Formula; Space group; Theory; Result; experiment
tetragonal Li2MgSiSe4; I-4; r2SCAN+rVV10; "density 3.39 g/cm³; energy above competing phases 5 meV/atom; cohesive energy 3.71 eV/atom"; -
orthorhombic K2CoH7; Imm2; r²SCAN; "density 1.83 g/cm³; energy above competing phases -8 meV/atom; cohesive energy 2.50 eV/atom"; -
orthorhombic EuPtCd; Pnma; r²SCAN; "density 11.03 g/cm³; energy above competing phases -41 meV/atom; cohesive energy 3.81 eV/atom; states at Fermi level 0.58 per eV per atom"; -
tetragonal Sr3NiH2O3; P4/mbm; r²SCAN; "density 5.23 g/cm³; energy above competing phases 45 meV/atom; cohesive energy 4.55 eV/atom"; -
orthorhombic Li2GeO3; Aem2; r²SCAN; "density 3.39 g/cm³; cohesive energy 4.70 eV/atom"; Li2GeO3 (Cmc21): density = 3.5 g/cm³ (single crystal, 293 K, ultrasonic velocity)
antiperovskite La3InN; -; r²SCAN; "density 6.67 g/cm³; energy above competing phases -80 meV/atom; cohesive energy 4.83 eV/atom; states at Fermi level 0.44 per eV per atom"; density = 6.821 g/cm³ (cubic, calculated from X-ray lattice parameter)
monoclinic Mg2Cr(PO4)2; P21/c; r2SCAN+U; "density 2.82 g/cm³; energy above competing phases 26 meV/atom"; -
orthorhombic KMnWF6; Pmmm; r2SCAN+U; density 4.46 g/cm³; -
monoclinic Ni3Co2Se5; C2; r²SCAN; "density 5.70 g/cm³; cohesive energy 3.85 eV/atom; states at Fermi level 0.205 per eV per atom"; -
W2Os5B4; R-3m; PBE; "density 17.34 g/cm³; energy above competing phases 82 meV/atom; cohesive energy 7.76 eV/atom; states at Fermi level 0.38 per eV per atom"; -
fergusonite LuNbO4; C2/c; r²SCAN; "density 7.74 g/cm³; energy above competing phases -105 meV/atom; cohesive energy 7.11 eV/atom"; -
hexagonal HoCuSi; P63/mmc; PBE; "density 7.72 g/cm³; energy above competing phases -50 meV/atom; states at Fermi level 0.38 per eV per atom"; -
orthorhombic CsVO3; Pbcm; PBE; "density 3.36 g/cm³; energy above competing phases -41 meV/atom; cohesive energy 5.48 eV/atom"; -
RbSb2; C2/m; r2SCAN+rVV10; "density 4.55 g/cm³; energy above competing phases -21 meV/atom; cohesive energy 2.54 eV/atom"; -
orthorhombic V2O5; Fdd2; r2SCAN+U; "density 2.37 g/cm³; energy above competing phases 44 meV/atom"; V2O5 (Pmmn): density = 3.357 g/cm³
monoclinic MnV3O(OH)10·H2O; Pc; r2SCAN+U+rVV10; "density 3.11 g/cm³; energy above competing phases 5 meV/atom"; -
rock salt YN; Fm-3m; r2SCAN+rVV10; "density 5.87 g/cm³; energy above competing phases -345 meV/atom; cohesive energy 6.61 eV/atom"; density = 5.9 g/cm³, cohesive energy = 1197 kJ/mol, or 6.203 eV per atom (heats of formation)
rhombohedral CoMnS2; R3m; r²SCAN; "density 3.79 g/cm³; energy above competing phases 21 meV/atom; cohesive energy 4.26 eV/atom"; -
HfNbTe; P4/nmm; r2SCAN+D4; "density 9.44 g/cm³; states at Fermi level 0.718 per eV per atom"; -
La6LuY2Ir; Cmcm; r²SCAN; "density 6.68 g/cm³; cohesive energy 4.52 eV/atom; states at Fermi level 1.31 per eV per atom"; -
orthorhombic Cs3LaSb2; Ibam; r2SCAN+rVV10; "density 4.16 g/cm³; energy above competing phases 84 meV/atom; cohesive energy 2.83 eV/atom"; -
Sm2O3; R-3c; HSE06; "density 7.32 g/cm³; energy above competing phases 55 meV/atom"; Sm2O3 (phase not stated): density = 7.43 g/cm³ (288 K, pycnometry)
La5Sn3; I4/mcm; PBE; "density 6.58 g/cm³; energy above competing phases 16 meV/atom; cohesive energy 4.52 eV/atom; states at Fermi level 1.30 per eV per atom"; -
monoclinic KTlPb2S3; Pm; r²SCAN; "density 5.86 g/cm³; cohesive energy 3.24 eV/atom"; -